Formula	Space group	Functional	Heat of formation [eV per atom]
Ca3Ag2Ga	P4/mmm	r2SCAN meta-GGA	-0.3
Al2S2BrCl	Cm	r²SCAN+rVV10	-1.4
Ca2PdPtSn4	Amm2	r2SCAN meta-GGA	-0.7
Ba6RhZn2	P2_1/c	r2SCAN meta-GGA	-0.2